β-Si₃N₄(0001) with 6.0 NH₂/nm² and 6.0 NH/nm², band of the symmetric Si-N stretch of NH bonded to two Si (mixed with the rock of CH3 bonded to Si; symmetric Si-C stretch of CH3 bonded to Si; one mode per cell) at the reacting site after the step N-H* + SiMe3Cl → N-SiMe2Cl* + CH4, cell area 1.5 nm²
functional: HSE06-D3(BJ)
remark: not checked against measurements; the product may have lower forms; less sure, as it couples to atoms that were held
absolute IR intensity A per cell (E-field perpendicular to the surface): 6.1 km/mol

reaction MoO2(acac)2* → MoO2(CH3C(O)CHC(CH2)O)(acac)* + H* on Mo(321) precovered with 5.4 Al per nm², 1.67 nm² cell, acac: acetylacetonate
functional: rev-vdW-DF2
remark: this method missed its lab check on clean surfaces' barriers; the clean surface was searched harder than the layer
difference in gas-referenced transition-state energy between the covered and clean surfaces (covered − clean): 0.65 eV

amorphous In-Ga oxide (In:Ga = 1:5), O atom (neighbours Ga at 1.81 Å (which has 4 O), In at 2.18 Å (6 O), In at 2.32 Å (5 O); 3.13 Å from the defect) at an O vacancy holding one H (charge -1; as H on metal; the missing O was bonded to 1 In and 2 Ga; nearest metals Ga at 1.7 Å, In at 1.9 Å, Ga at 2.1 Å, Ga at 3.1 Å and Ga at 3.6 Å)
functional: r2SCAN
remark: such values missed their lab check; a learned potential made the glass; metals trap two of the electrons, and in HSE06 such forms are almost never as stable as charge +1
nuclear quadrupole coupling constant C_Q of ¹⁷O: -3.83 MHz
EFG tensor asymmetry: 0.62

a-Al₂O₃/a-InGaZnO₄ stack, O atom (bonded to 2 Ga at 1.88 to 1.89 Å and 1 Zn at 1.94 Å; 3.2 Å from the defect's centre; 1.1 Å into the amorphous InGaZnO4 from the interface) at an O vacancy with added S (charge 0; 0.3 Å into the amorphous Al2O3 from the interface) in a stack
functional: HSE06 ΔSCF
remark: atoms' shifts narrowly missed their lab check; one small model of the interface; includes a wider rearrangement of the stack
O 1s binding energy shift relative to the average inside the defect-free amorphous InGaZnO₄: -0.66 eV